DFT results

the aqueous conversion of [Cd(CH2N5)2(H2O)4] (distorted octahedral, singlet, ligand bound by 2 ring N) to [Cd(CH2N5)2(H2O)3] (trigonal bipyramidal, singlet, ligand bound by 2 ring N) (balanced by liquid water; ligand, in any protonation state: 5-aminotetrazolate) was studied in LC-ωPBE-D3(BJ)/SMD//B3LYP-D4 with no outer waters (remark: not checked against measurements), where its ΔG° at 25 °C equals -5.9 kJ mol⁻¹.
Within RPBE, pseudomorphic Cu on bare cubic TaN(100) (remark: the same calculation in r2SCAN+rVV10 missed its lab check on wetting; includes a change of the substrate itself; a soft, vacancy-free slab, unlike the real crystal) is found to have a formation energy per atom of monolayer 3 relative to the unstrained bulk metal of 0.20 eV.
O at an interstitial site in amorphous InGaZnO4 formed by cooling at 270 K/ps (at a site where it rests at charge 0 as a peroxide ion, with O bonded to Zn at 1.94 Å, Zn at 1.98 Å, and O bonded to Zn at 1.93 Å, In at 2.15 Å) was studied in HISS (remark: a learned potential made the glass; not checked against measurements, and a related check on crystals missed; a single hole may be bound too weakly; one site in one model; includes a lasting rearrangement of the glass), where its effective correlation energy U equals -0.20 eV.
Within HSE06, C on O's site next to Ga on Al's site in alpha-Al2O3 (space group R-3c) (charge 0, spin 1, about C1 symmetry, nucleus: Al with 5 O at 1.82 to 2.05 Å and 1 C at 2.13 Å, 2.13 Å from the atom with the most spin) is found to have an e²qQ/h of ²⁷Al of 3.38 MHz, a nuclear quadrupole coupling asymmetry η of 0.82, a Voronoi spin population of the atom of 0.066 electrons, an atomic s spin population ρs (PAW sphere) of 0.008 electrons, a l = 1 component of the spin population in the atom's PAW sphere of 0.021 electrons and an atomic d spin population ρd (PAW sphere) of 0.015 electrons.